Calculated properties

| crystal | symmetry | system | theory | remark | result |
|---|---|---|---|---|---|
| AlB5N6 | Cm | sheet, 2 layers | rev-vdW-DF2 | - | avg. NN distance r_NN 1.489 Å; separation of the outermost nuclei along the surface normal 9.671 Å; mean layer spacing 6.438 Å |
| (11-20)-oriented MnZnOTe surface | P3m1 | 7.8 Å thick | PBE | - | avg. NN distance r_NN 2.126 Å; extent of the slab's atomic coordinates along the surface normal 7.369 Å; shortest interatomic contact 1.922 Å |
| TiCoSi | Pnma | (001) surface, 6.9 Å film | PBE | - | avg. NN distance r_NN 2.366 Å; extent of the slab's atomic coordinates along the surface normal 5.625 Å; shortest interatomic contact 2.256 Å |
| (110)-oriented vacancy-ordered double perovskite Cs2SnCl6 surface | - | 7.3 Å thick | r²SCAN | - | avg. NN distance r_NN 2.697 Å; extent of the slab's atomic coordinates along the surface normal 7.001 Å; shortest interatomic contact 2.423 Å |
| Pb2STe | R-3m | (11-20) surface, 8.9 Å film | r²SCAN | - | avg. NN distance r_NN 2.822 Å; extent of the slab's atomic coordinates along the surface normal 6.952 Å; shortest interatomic contact 2.733 Å |
| (100)-oriented Cd2ZnS2Se surface | I-4m2 | 6.1 Å thick | PBEsol | - | avg. NN distance r_NN 2.417 Å; extent of the slab's atomic coordinates along the surface normal 4.656 Å; shortest interatomic contact 2.291 Å |
| W2NbS4Se2 | Cm | sheet, 2 layers | PBE+D3(BJ) | - | avg. NN distance r_NN 2.444 Å; separation of the outermost nuclei along the surface normal 9.443 Å; mean layer spacing 6.066 Å |
| (110)-oriented face-centered cubic Ac surface | - | 11.7 Å thick | r²SCAN | - | avg. NN distance r_NN 3.897 Å; extent of the slab's atomic coordinates along the surface normal 9.832 Å; shortest interatomic contact 3.863 Å |
| (11-20)-oriented Zr4CN3 surface | R-3m | 8.2 Å thick | PBE | - | avg. NN distance r_NN 2.198 Å; extent of the slab's atomic coordinates along the surface normal 6.545 Å; shortest interatomic contact 2.140 Å |
| ZrSSe | P3m1 | nanosheet, thickness of 2 layers | r2SCAN+D3(BJ) | - | avg. NN distance r_NN 2.606 Å; separation of the outermost nuclei along the surface normal 9.043 Å; mean layer spacing 6.037 Å |
| 2H-TaS2 | P63/mmc | sheet, 3 layers | r2SCAN+D3(BJ) | - | avg. NN distance r_NN 2.466 Å; separation of the outermost nuclei along the surface normal 15.22 Å; mean layer spacing 6.058 Å |
| anatase HfO2 | I41/amd | (001) surface, 13.1 Å film | PBEsol | - | avg. NN distance r_NN 2.049 Å; extent of the slab's atomic coordinates along the surface normal 11.45 Å; shortest interatomic contact 2.042 Å |
| NbRh | P4/mmm | (110) surface, 4.0 Å film | r²SCAN | - | avg. NN distance r_NN 2.656 Å; extent of the slab's atomic coordinates along the surface normal 1.883 Å; shortest interatomic contact 2.656 Å |
| ScLuO3 | C2/m | (001) surface, 5.9 Å film | PBE | - | avg. NN distance r_NN 2.086 Å; extent of the slab's atomic coordinates along the surface normal 4.585 Å; shortest interatomic contact 2.016 Å |
| PbSnGeTe4 | R3m | sheet, 1 layer | rev-vdW-DF2 | - | avg. NN distance r_NN 2.967 Å; separation of the outermost nuclei along the surface normal 11.33 Å; lattice parameter a 4.233 Å |
| rock-salt MgSe | Fm-3m | (110) surface, 11.7 Å film | PBE | - | avg. NN distance r_NN 2.628 Å; extent of the slab's atomic coordinates along the surface normal 9.999 Å; shortest interatomic contact 2.572 Å |
| (010)-oriented Ta2O5 surface | Cmmm | 6.5 Å thick | PBEsol | - | avg. NN distance r_NN 1.926 Å; extent of the slab's atomic coordinates along the surface normal 4.527 Å; shortest interatomic contact 1.879 Å |
| CuAl5 | - | (001)-oriented slab, ~13 Å thick ({111} of the parent cubic lattice), outermost Al replaced by Mg | LDA | - | avg. NN distance r_NN 2.631 Å; separation of the outermost nuclei along the surface normal 12.11 Å; nearest-neighbour separation between a substitutional atom and the host film 2.879 Å |
| (100)-oriented LiFeP surface | P4/nmm | 5.5 Å thick | PBEsol | doubtful | avg. NN distance r_NN 2.301 Å; extent of the slab's atomic coordinates along the surface normal 3.726 Å; shortest interatomic contact 2.136 Å |
| (110)-oriented inverse Heusler Mn2CoSi surface | - | 6.0 Å thick | PBE | doubtful | avg. NN distance r_NN 2.386 Å; extent of the slab's atomic coordinates along the surface normal 4.293 Å; shortest interatomic contact 2.332 Å |
| (10-10)-oriented Mg2ZnO3 surface | P-3m1 | 7.8 Å thick | PBEsol | - | avg. NN distance r_NN 1.960 Å; extent of the slab's atomic coordinates along the surface normal 6.888 Å; shortest interatomic contact 1.876 Å |
| (100)-oriented In4GaSb5 surface | Imm2 | 9.1 Å thick | PBEsol | - | avg. NN distance r_NN 2.748 Å; extent of the slab's atomic coordinates along the surface normal 7.628 Å; shortest interatomic contact 2.636 Å |
| (001)-oriented SrPtSi surface | P213 | 9.7 Å thick | PBEsol | - | avg. NN distance r_NN 2.569 Å; extent of the slab's atomic coordinates along the surface normal 8.360 Å; shortest interatomic contact 2.281 Å |
| HfS2 | P63/mmc | nanosheet, 1 layer thick | rev-vdW-DF2 | - | avg. NN distance r_NN 2.562 Å; separation of the outermost nuclei along the surface normal 3.134 Å; lattice parameter a 3.511 Å |
| (110)-oriented CsCl-type TiFe surface | - | 8.2 Å thick | r²SCAN | - | avg. NN distance r_NN 2.478 Å; extent of the slab's atomic coordinates along the surface normal 6.265 Å; shortest interatomic contact 2.409 Å |
| (100)-oriented tetragonal perovskite SrHfO3 surface | - | 11.4 Å thick | PBEsol | - | avg. NN distance r_NN 2.105 Å; extent of the slab's atomic coordinates along the surface normal 10.46 Å; shortest interatomic contact 1.919 Å |
| (110)-oriented CrTi3ZrN5 surface | I4mm | 8.6 Å thick | PBEsol | - | avg. NN distance r_NN 2.018 Å; extent of the slab's atomic coordinates along the surface normal 6.735 Å; shortest interatomic contact 1.922 Å |
| (100)-oriented Rh3Co2Al5 surface | C2/m | 6.0 Å thick | PBE | - | avg. NN distance r_NN 2.484 Å; extent of the slab's atomic coordinates along the surface normal 4.740 Å; shortest interatomic contact 2.426 Å |
| MgGeAs2 | Pna21 | (010) surface, 8.4 Å film | PBEsol | - | avg. NN distance r_NN 2.438 Å; extent of the slab's atomic coordinates along the surface normal 7.238 Å; shortest interatomic contact 2.310 Å |
| BiSbSeTe2 | R3m | nanosheet, thickness of 3 layers | PBE+D3(BJ) | - | avg. NN distance r_NN 3.014 Å; separation of the outermost nuclei along the surface normal 26.89 Å; mean layer spacing 9.873 Å |
| In3Ga2P3As2 | Imm2 | (100) surface, 6.2 Å film | PBE | - | avg. NN distance r_NN 2.506 Å; extent of the slab's atomic coordinates along the surface normal 4.886 Å; shortest interatomic contact 2.390 Å |
| (111)-oriented AuCu3-type ScIn3 surface | - | 5.1 Å thick | PBEsol | - | avg. NN distance r_NN 2.998 Å; extent of the slab's atomic coordinates along the surface normal 2.827 Å; shortest interatomic contact 2.998 Å |